| formula | space group | theory | computed band gap [eV] |
|---|---|---|---|
| rhombohedral NaLiTaNbO₆ | R3 | PBE0@PBE | 5.81 |